We ran RPBE on bcc Mo Σ9 (114)[1-10] symmetric tilt grain boundary, Ti diffusion (remark: the same calculation in r2SCAN missed its lab check) and found that its segregation energy from its most stable site in bulk Mo (negative if bound) is -0.26 eV.

When Ti diffusion along the coincidence interface of Mo(110) with β-Si3N4(0001) (coincidence-site match of 15:2 surface cells, θ = 19.5°, Si3N4 strain 3.6%, 1.5%) is calculated with RPBE (remark: the same calculation in r2SCAN missed its lab check; an idealized interface), the segregation energy from its most stable site in bulk Mo (negative if bound) is -0.59 eV.

When diffusion of F along the Mo(110)–TiN(111) coincidence boundary, TiN being Ti-terminated (coincidence-site match of 14:13 surface cells, θ = 0.8°, TiN strain 0.2%, -2.7%) is calculated with RPBE (remark: the same calculation in r2SCAN missed its lab check; an idealized interface), the segregation energy from its most stable site in bulk Mo (negative if bound) is -2.57 eV.